Calculated properties

Within ωB97M-V//ωB97X-D3(BJ), loss of O⁻ from gaseous LaO⁻ leaving a neutral La atom (remark: not checked against measurements; includes a large, rough spin-orbit shift; an atom's spin-orbit lowering may be too small; the ion may have a lower form) is found to have an energy change on dissociation at 0 K of 7.22 eV.
CHNH* ⟶ CNH* + H* at the Si-terminated (011) facet of RhSi (MnP structure type, lattice constants b < a < c) was studied in rev-vdW-DF2, where its C-H bond length in the transition state (breaking bond) equals 1.72 Å, its magnitude of the imaginary frequency at the transition state in the rigid-slab approximation equals 710 cm^-1, its net Bader charge of the adsorbate at the transition state equals -0.70 e and its ΔE$_{ZPE}$‡ for the forward reaction equals -0.16 eV.